DFT results

DFT-HSE06 run on vacant O site with sulfur introduced, located close to where amorphous Al₂O₃ meets the (001) face of bixbyite In₂O₃, within non-crystalline Al₂O₃, 0.1 Å from interface no. 1 (remark: one site in one model; shallow levels aren't counted) finished: most stable charge state for E_F at the bixbyite In₂O₃ VBM = 2 e, charge state of lowest formation energy with E_F at the CBM of In₂O₃ in the bixbyite structure = 0.00 e